Calculated properties

Calculations on an interstitial C atom in monoclinic zirconium(IV) oxide in No. 14 (charge -1, spin 1/2, about C1 symmetry, nucleus: Zr with 7 O at 2.05 to 2.34 Å and 1 C at 2.47 Å, 2.47 Å from the atom with the most spin) with HSE06 hybrid DFT (remark: this charge is never the stable one; the isotropic part is numerically unsure by about 3 MHz; the isotropic part lacks core polarization) yield a ⁹¹Zr principal hyperfine coupling constant of smallest magnitude of -0.92 MHz, a ⁹¹Zr principal hyperfine coupling constant of intermediate magnitude of 11.4 MHz and a ⁹¹Zr principal hyperfine coupling constant of largest magnitude of 14.9 MHz.